Magnéli phase tetravanadium heptoxide; vdW-DF2; longitudinal sound speed 8.09 km/s; transverse sound velocity 4.24 km/s; characteristic Debye temperature Θ 639 K; vs lab value: Debye temperature 729 K